First-principles data

Crystal, System, Theory, Remark, Core-level C 1s binding-energy shift (relative to C bonded to 3 H and C in gaseous Zr(NEtMe)4) [eV]
hydroxylated α-quartz SiO₂(0001) (9.7 geminal OH/nm²), "C atom (in C12H33N4Zr; bonded to 3 H and C; C-C 1.52 Å; one of 3 alike) of reacted Zr(NEtMe)4 (turned into C12H33N4Zr (with H from the slab, on O)), θ = 0.70 nm⁻²", HSE06 ΔSCF on r2SCAN+rVV10 geometries, not checked against measurements; other products may be lower, -0.07